Simulation summary

InGaZnO$_4$ in the amorphous state, O atom (bonded to 1 In, 1 Ga and 1 Zn; 3.58 Å from the defect) at an O vacancy holding one H (charge +1; as H on metal; the missing O was bonded to 1 In, 1 Ga and 1 Zn; nearest metals Zn at 2.0 Å, Ga at 2.0 Å, In at 2.5 Å, Ga at 2.7 Å and Ga at 3.1 Å) | HSE06 on r2SCAN geometries (remark: such values missed their lab check; a learned potential made the glass) | oxygen-17 quadrupolar coupling C_Q: 5.17 MHz